[PET-OMAD-S (machine-learned potential)] InGa3P2Sb2 (C2): G_Hill = 31.52 GPa, E_VRH = 80.31 GPa, Poisson's ratio νH in the Hill approximation = 0.274, empirically estimated Vickers hardness = 4.759 GPa, vL (polycrystal) = 4.415 km s⁻¹, vt (polycrystal) = 2.463 km s⁻¹
[r2SCAN+SOC] monoclinic SrCaMg4Pt2 (Pm): D(E) averaged from about 0.4 eV below to about 0.4 eV above EF = 0.498 states/eV per atom
[DFT-HSE06] orthorhombic SrBi2S4 (Cmcm): cell length a = 4.025 angstrom, b = 13.32 angstrom, unit-cell edge length c = 13.67 angstrom
[PBEsol+DMFT] tetragonal MnPd6Bi (P4/mmm), neutral vacant Bi site, 32 atoms/cell: highest long-lived on-site d-electron moment in the paramagnetic (PM) phase = 4.214 Bohr magnetons, highest instantaneous on-site magnetic moment of the d electrons = 4.282 Bohr magnetons
[r2SCAN+rVV10] Cs2CuMnI2Cl4 (Fmmm) (remark: doubtful: the cell and its end members may not have kept one structure): mixing energy relative to Cs2CuMnCl6 and Cs2CuMnI6 in the I4/mmm structure = 30.37 meV/atom
[HSE12s] Ir4CoAl5 (P4/mmm), (110) surface, 4.2 Å film: calculated energy band gap = 0.00 eV
[DFT-PBEsol] tetragonal VPt7 (I4/mmm): atomic volume = 14.7 Å3/atom
[SevenNet-0 (machine-learned potential)] tetragonal YCo2P2 (P4/nmm): atomic volume = 14.0 Å3/atom